Simulation summary

Task: estimate the HSE06 hybrid DFT result for tetragonal Sr2AlO4 (I4/mmm).
Answer: calculated E_gap 0.00 eV

Q: What does HSE06 hybrid DFT give for hexagonal Ba2CuAu (P6_3/mmc) (-0.75% [1-100] uniaxial strain)?
A: The calculated E_gap is 0.00 eV.

Q: What does DFT (PBEsol) give for alpha-VIr (-0.5% [100] uniaxial strain)?
A: The calculated E_gap is 0.00 eV.

Task: estimate the HSE06 hybrid DFT result for trigonal Cu3Sc3SeS5 (P31m).
Answer: calculated E_gap 1.17 eV

Task: estimate the WC result for cubic SrLaAgCu (F-43m) (at the lattice parameters of CaLaAgCu).
Answer: calculated E_gap 0.00 eV

Task: estimate the HSE06 hybrid DFT result for rhombohedral Al4P3As (R3m) (at a pressure of 6 GPa).
Answer: calculated E_gap 1.88 eV

Q: What does r2SCAN meta-GGA give for trigonal Al4N3P (P3m1)?
A: The calculated E_gap is 0.00 eV.

Task: estimate the HISS+SOC result for AgAlCl3Br (P1).
Answer: calculated E_gap 5.57 eV